Simulation summary

Ge (Fd-3m) doped with 1.85 at.% substitutional In (8.1×10²⁰ cm⁻³), periodic charge-neutral doping, pristine r2SCAN lattice constants, SOC not included, using the L-valley conduction band edge; DFT-r2SCAN (remark: the same calculation in HSE06 missed its lab check); rise of the absorption edge: 0.567 eV; optical effective mass of the holes: 0.295 m_e; unscreened plasma energy: 1.95 eV
Al-doped InGaZnO$_4$ (R3m, 6.25% of Zn sites, 7.7×10²⁰ cm⁻³), crystal with separate Ga and Zn layers, neutral dopants in a periodic supercell, undoped r2SCAN lattice parameters, without SOC; TASK on r2SCAN geometries (remark: the same calculation in HSE06 missed its lab check); rise of the absorption edge (undoped host with as many electrons in rigid bands): 0.922 eV; optical effective mass (undoped host with as many electrons in rigid bands): 0.402 m_e; unscreened plasma energy (undoped host with as many electrons in rigid bands): 1.62 eV
F-43m InP with [Te_P] = 1.2×10²¹ cm⁻³ (6.25% of P sites), periodic doping, neutral charge state, lattice vectors held at pristine r2SCAN+rVV10 values, SOC off; LAK on r2SCAN geometries (remark: the same calculation in HSE06 missed its lab check; the sampled k-points may miss some valleys); rise of the absorption edge (undoped host with as many electrons in jellium): 0.997 eV; optical effective mass (undoped host with as many electrons in jellium): 0.326 m_e; unscreened plasma energy (undoped host with as many electrons in jellium): 2.28 eV
GaN (P63mc) with Be on 2.08% of the Ga sites (9.2×10²⁰ cm⁻³), periodic array of neutral dopants, at the undoped r2SCAN lattice, no spin-orbit coupling; LAK on r2SCAN geometries (remark: the same calculation in HSE06 missed its lab check); rise of the absorption edge (undoped host with as many holes in rigid bands): 0.227 eV; optical effective mass (undoped host with as many holes in rigid bands): 1.47 m_e; unscreened plasma energy (undoped host with as many holes in rigid bands): 0.927 eV
InGaZnO4 (R3m) with Ti on 6.25% of the Ga sites (7.7×10²⁰ cm⁻³), crystal with Ga and Zn in separate layers, periodic array of neutral dopants, at the undoped r2SCAN lattice, no spin-orbit coupling; LAK on r2SCAN geometries (remark: the same calculation in HSE06 missed its lab check); rise of the absorption edge (undoped host with as many electrons in rigid bands): 0.979 eV; optical effective mass (undoped host with as many electrons in rigid bands): 0.394 m_e; unscreened plasma energy (undoped host with as many electrons in rigid bands): 1.64 eV
monoclinic β-Ga$_2$O$_3$ (C2/m) with 8.33% of the Ga atoms replaced by Sn (3.2×10²¹ cm⁻³), ordered array of neutral impurities, 6 nearest-neighbor O, pure host's r2SCAN lattice, local symmetry C$_s$, spin-orbit coupling neglected; LAK on r2SCAN geometries (remark: the same calculation in HSE06 missed its lab check); rise of the absorption edge (undoped host with as many electrons in rigid bands): 1.893 eV; optical effective mass (undoped host with as many electrons in rigid bands): 0.587 m_e; unscreened plasma energy (undoped host with as many electrons in rigid bands): 2.73 eV
GaAs (F-43m) with Te on 3.7% of the As sites (8.1×10²⁰ cm⁻³), periodic array of neutral dopants, at the undoped r2SCAN lattice, no spin-orbit coupling; TASK on r2SCAN geometries (remark: the same calculation in HSE06 missed its lab check); rise of the absorption edge (undoped host with as many electrons in rigid bands): 0.763 eV; optical effective mass (undoped host with as many electrons in rigid bands): 0.214 m_e; unscreened plasma energy (undoped host with as many electrons in rigid bands): 2.29 eV
InP (F-43m) with Mg on 1.56% of the In sites (3.1×10²⁰ cm⁻³), periodic array of neutral dopants, at the undoped r2SCAN+rVV10 lattice, no spin-orbit coupling; TASK on r2SCAN geometries (remark: the same calculation in HSE06 missed its lab check); rise of the absorption edge: 0.226 eV; optical effective mass of the holes: 0.501 m_e; unscreened plasma energy: 0.919 eV